Calculated properties

reaction H2* + Cl* → HCl* + H* on Co/Si-terminated CoSi(100) precovered with 8.5 Cl per nm², in-plane cell area 1.17 nm²
functional: optB88-vdW//rev-vdW-DF2
remark: the same calculation in rev-vdW-DF2 missed its lab check on clean surfaces' barriers; the surface itself rearranges; the layer rearranges into a higher form than its reference, and a lower one may exist; the barrier may be too high, as the path starts above the reactants' lowest state
activation energy relative to the separately adsorbed reactants: 0.87 eV